Computed values

compound; space group; system; theory; result
CeSn (10-10); P63/mmc, No. 194; 7.5-Å-thick slab; r2SCAN; electron affinity 4.21 eV
WPd4Au; Pmmm; -; HSE06; density of states within about 0.2 eV of the Fermi level 0.423 states/eV per atom